DFT results

According to DFT (PBEsol), the (100) tetragonal Ag$_{2}$Pd$_{5}$Sc surface (I4/mmm) (9.9 Å thick film) has a specific surface energy of 1.67 J/m^2.
At the DFT-LDA level, the (001) tetragonal F$_{6}$Li$_{2}$Sn surface (P4$_{2}$/mnm) (9.2 Å thick film) shows a specific surface energy of 0.47 J/m^2.
According to AM05, the (100) surface of NiZrP2 (P4/nmm) (3.6 Å film) (remark: doubtful: it includes the strain energy of another functional's geometry) has a specific surface energy of 1.76 J/m^2.
At the DFT (PBEsol) level, the (100) tetragonal Br$_{4}$Cs$_{2}$Mg surface (I4/mmm) (10.7 Å thick film) shows a specific surface energy of 0.16 J/m^2.
According to BLYP, the (010) monoclinic Cu$_{2}$NiRh surface (C2/m) (6.4 Å thick film) (remark: doubtful: it includes the strain energy of another functional's geometry) has a specific surface energy of 1.54 J/m^2.
According to DFT (PBEsol), the (100) surface of TaMoO4 (I41md) (3.4 Å film) has a specific surface energy of 1.46 J/m^2.
According to DFT (PBEsol), the (001) tetragonal CaCo$_{4}$Sn$_{6}$ surface (I$\bar{4}$2m) (9.3 Å thick film) has a specific surface energy of 1.18 J/m^2.
At the vdW-DF2 level, the (110) cubic AuBiCa$_{2}$ surface (Fm$\bar{3}$m) (7.9 Å thick film) (remark: doubtful: it includes the strain energy of another functional's geometry) shows a specific surface energy of 0.49 J/m^2.